HSE06 hybrid DFT predicts that CdIn2Se3S (space group P1, No. 1) (remark: doubtful: it includes the strain energy of another functional's geometry) has an energy of mixing from CdIn2Se4 and CdIn2S4 in the I-4 structure of 1.894 meV/atom.